{"compound": "monoclinic AlNbO4", "space_group": "C2/m", "system": "(110) surface, 7.2 Å film", "method": "DFT (PBEsol)", "electron affinity [eV]": 3.43}
{"compound": "KAuCl2", "space_group": "P6_3/mmc", "system": "Te-for-Cl substitution, 1 of 16 replaced", "method": "r2SCAN meta-GGA", "length of lattice vector a [Å]": 4.866, "unit cell dimension c [Å]": 14.83, "avg. dopant–NN distance [Å]": 2.463, "relative change in mean atomic volume [%]": 1.332}
{"compound": "La2Cu9Mn3P7", "space_group": "P-6", "system": "As-for-P substitution (next to 3 Cu and 6 Mn), 1 of 14 replaced", "method": "HISS", "remark": "not the ground state", "net spin magnetization integrated over the cell [μ_B]": 29.82, "largest on-site spin moment [μ_B]": 4.444}
{"compound": "AgAlS2", "space_group": "P3m1", "system": "Se-for-S substitution (4-fold site), 25% Se doping", "method": "r²SCAN0", "calculated largest gap near EF [eV]": 3.221, "calculated HOMO-LUMO energy gap ΔEHL [eV]": 3.221, "measured": "undoped AgAlS2 (chalcopyrite, I-42d): band gap 3.13 eV"}
{"compound": "Ga3NP2", "space_group": "I-4m2", "method": "DFT (PBEsol)", "strong optical absorption onset E_onset at 10 μm⁻¹ [eV]": 1.930, "reflectance R at λ = 589 nm [%]": 32.72, "real refractive index (589 nm)": 3.565, "imaginary part of the refractive index at 589 nm": 0.598, "real refractive index (193 nm)": 1.702, "imaginary part of the refractive index at 193 nm": 2.719}
{"compound": "Y2IrNiB2N2", "space_group": "P-4m2", "system": "neutral B-on-Ni antisite, 32-atom cell", "method": "DFT (PBEsol)", "electronic DOS in a window of about ±0.4 eV centered on the Fermi energy [states/eV per atom]": 0.295}
{"compound": "YMn2Si2", "space_group": "I4/mmm", "system": "(100) surface, 3.8 Å film", "method": "optB86b-vdW", "net spin moment [μB per atom]": 1.03}
{"compound": "CuZnBi", "space_group": "F-43m", "system": "(110) surface, 4.4 Å film", "method": "r2SCAN meta-GGA", "work function φ [eV]": 3.34}
{"compound": "CrAg3S4", "space_group": "I-42m", "method": "DFT (PBEsol)", "electronic DOS in a window of about ±0.4 eV centered on the Fermi energy [states/eV per atom]": 0.345, "spin polarization ratio near the Fermi energy [%]": 67.54, "largest on-site spin moment [μ_B]": 1.074}
{"compound": "ordered Sn0.25Si0.75", "space_group": "P1", "system": "neutral Si vacancy (site 4 of 6), supercell of 32 atoms, under silicon-rich conditions", "method": "mBEEF", "remark": "doubtful: it includes the strain energy of another functional's geometry", "E_f [eV]": 3.01}
{"compound": "hexagonal LaH3O3", "space_group": "P63/m", "system": "(0001) surface, 3.8 Å film", "method": "HISS", "calculated bandgap [eV]": 6.65}
{"compound": "ordered Ta1.5Nb1.5WC2", "space_group": "P3m1", "system": "B-for-C substitution (next to 3 Nb and 3 W), 1 of 16 replaced", "method": "HSE06 hybrid DFT", "substitution energy [eV]": 0.08}